Computed values

DFT-PBEsol gives ordered In0.2Ga0.6Al0.2As [C2] (C2-ordered, unlike-pair fraction 50%) a hole mass (harmonic mean over directions) of 0.077 m_e and an energy relative to the Imm2 order with 40% unlike pairs of -1.080 meV/atom.

DFT (LDA) predicts that SrBiCuS3 [Cmcm] (remark: doubtful: it includes the strain energy of another functional's geometry) has an energy of formation of -1.01 eV/atom.

PBE+D3(BJ) gives ordered In0.25Ga0.75Te0.25Se0.75 [P3m1] (biaxial ε∥ = -1.6%, (0001) plane) a mean electron mass of 0.10 m_e.

DFT (LDA) predicts that thallium tetrafluoroaluminate [C2/c] has an energy relative to the I4/mcm structure of -4.00 meV/atom.

DFT-r2SCAN gives a two-dimensional crystal of stannous oxide (remark: without LO-TO splitting) a top optical phonon of 546 cm-1.

PBE0@PBE predicts that MgZn5O6 [R3] has a computed band gap of 3.72 eV.

PET-OMat-S (machine-learned potential) gives MoRu5 [Cm] an energy of formation of -0.01 eV/atom.

DFT-PBEsol gives Y2ScAlO6 [P-6m2] a bulk modulus of 171 GPa.